First-principles data

| crystal | space group | system | theory | remark | result |
|---|---|---|---|---|---|
| first intermediate in the aqueous cleavage of the Si-N bond of SiF2-NH in the ring SiF2NH(SiH2NH)3 (a cluster model of silicon nitride) by water | - | 3 further explicit waters, in pure water, associative path; at this point: adduct | ωB97M-V/SMD//B3LYP-D4 | - | bond order (Wiberg) of the Si–N linkage to the departing fragment 0.77; intrinsic atomic orbital partial charge on the central silicon atom 1.87 e; IAO charge on the leaving N -1.19 e; Wiberg index of the Si–O bond just formed 0.40 |
| Si₂N₂O/Si(001) | - | O vacancy (charge 0; 0.5 Å into the amorphous Si2N2O from the interface; nearest its centre are Si at 1.3 Å, Si at 1.3 Å and O at 2.0 Å) in a stack | PBEsol on HSE06 geometries | atoms' shifts narrowly missed their lab check; one small model of the interface | average initial-state Si 2p BE shift due to the defect for the 2 atoms in the lower-valued of 2 groups 3.9 Å from its center -0.08 eV; defect-induced Si 2p XPS binding energy shift in the initial-state approximation for the one atom of the higher-valued of 2 types located 3.9 Å from the center of the defect 0.09 eV; change in initial-state O 1s binding energy caused by the defect at one atom 3.9 Å from its centre -0.03 eV |
| amorphous phase of In-Ga-Zn-O with 5:1:3 cation stoichiometry | - | Ga atom (bonded to 4 O; 3.75 Å from the defect) at interstitial H (charge -1; as a hydroxyl; nearest metals Zn at 2.6 Å, Zn at 2.6 Å, In at 2.6 Å, In at 2.6 Å and Ga at 2.7 Å) | r2SCAN | such values missed their lab check; a learned potential made the glass; metals trap two of the electrons, and in HSE06 such forms are almost never as stable as charge +1; includes a lasting rearrangement of the glass | quadrupole interaction constant C_Q of the ⁷¹Ga nucleus 24.3 MHz; electric field gradient asymmetry parameter 0.41 |
| 4H-silicon carbide | - | iron on the silicon site, 4H polytype, hexagonal (h) Si site, charge +2, 2 unpaired electrons, no free-carrier scattering, 1e20 defects/cm³, averaged over directions | HSE06 (partly with r2SCAN force constants) + T-matrix and Boltzmann transport | the same calculation in r2SCAN missed its lab check on dopants that give free carriers; the defect's scattering is probably a little low; leaves out scattering by the defect's spin or reorientation; from a small supercell, whose images affect the defect strongly | lattice thermal conductivity (LTC) at T = 200 K 396 W/(m·K); lattice thermal conductivity (LTC) at T = 400 K 163 W/(m·K); lattice thermal conductivity (LTC) at T = 600 K 110 W/(m·K) |
| tetragonal tin dioxide (SnO₂) | P4₂/mnm | rutile-type structure, in shear on (110) along [001], other stresses relaxed | r2SCAN | - | Cauchy shear stress at 21% shear strain 18.3 GPa; Cauchy shear stress at 24.5% shear strain 19.9 GPa; Cauchy shear stress at 28% shear strain 20.6 GPa; Cauchy shear stress at 31.5% shear strain 20.0 GPa |
| PtSSe (S-Pt-Se from the bottom) on HfS₂ bilayer as its top layer slides from the AbC AcB into the AbC BaC stacking | - | sites lettered from the bottom, anions in capitals, strained to a common lattice | rev-vdW-DF2 | not checked against measurements | lattice const. 3.622 Å; change in the electrostatic potential step (top vacuum minus bottom vacuum) -134.3 mV; switchable P_2D (half the absolute change in vertical dipole per area) 0.595 pC/m |
| protonolysis reaction RuCl₂(CO)₃(g) + HI(g) → RuClI(CO)₃(g) + HCl(g) | - | - | CCSD(T)//ωB97X-D3(BJ) | the same calculation in ωB97M-V missed its lab check on activation energies; the saddle lies below the separated products; its basis overbinds saddles with such heavy atoms, so the barrier is probably too low | activation enthalpy at 298 K relative to the separated reactants on the singlet surface -79.1 kJ mol⁻¹ |
| hydroxylated α-cristobalite SiO₂(101) (single silanols, 4.9 OH/nm²) | - | surface Si atom (bonded to 3 O, and to F of the adsorbate; 0.8 Å below the adsorbate-free surface's top heavy atom) beside adsorbed atomic F, coverage 0.61 per nm² | r2SCAN+rVV10 | at best metastable, as a reacted form is lower; a bond of the surface opens | shortest Si-O bond distance 1.60 Å; max. Si-O bond distance 1.64 Å; surface–adsorbate Si–F bond length 1.58 Å |
| Ge–H bond scission by HF₂⁻(aq) in the SiGe model cluster Ge(GeH₃)(SiH₃)₂–H | - | 3 further explicit waters, etchant at 1 mol/L, direct path with no adduct | PBE0-D3(BJ)/SMD//B3LYP-D4 | this method missed its lab check; the change with temperature is unreliable; ωB97M-V's barriers for Ge and SiGe are far above those from measured etch rates | log10 of the Eyring rate constant per bond (s⁻¹) at 80 °C and 1 M etchant -9.1 |
| hydrogen-terminated silicon (111) surface (one H per topmost atom) after replacing 7.8 hydrogen atoms per square nanometer with bromine | - | recoil ejection of SiBr from the surface, kick along the outward normal to the group SiBr as a whole, which has 3 Si-Si bonds to the surface and whose Si lies 2.23 Å below the highest atom, 1.15 nm² cell at 0 K | HSE06 on r2SCAN geometries | the same calculation in r2SCAN missed its lab check on differences between elements' cohesive energies | energy cost of removing a neutral SiBr group with both fragment and surface held rigid 6.12 eV |
| gaseous YH(NMe2)2 | - | name: bis(dimethylamido)hydridoyttrium | binary-encounter-Bethe (BEB) theory on G0W0 levels//ωB97X-D3(BJ) | not checked against measurements | total electron-impact ionization cross section at 10 eV 1.03 Å²; total electron-impact ionization cross section at 12 eV 2.55 Å²; total electron-impact ionization cross section at 15 eV 5.13 Å²; total electron-impact ionization cross section at 20 eV 10.3 Å²; total electron-impact ionization cross section at 30 eV 17.2 Å²; total electron-impact ionization cross section at 50 eV 22.5 Å² |
| (110) surface of CuCl | - | reaction Cu* + Cl* + C2H6(g) → Cu vacancy + Cu(C2H5)(g) + HCl(g) at a top Cu atom (originally bonded to 3 Cl), 1.60 nm² cell | RPBE//r2SCAN+rVV10 | r2SCAN+rVV10 missed its lab check on which materials etch; the whole slab distorted, so it may not be the real surface | overall reaction energy, normalised to the number of atoms removed 2.91 eV |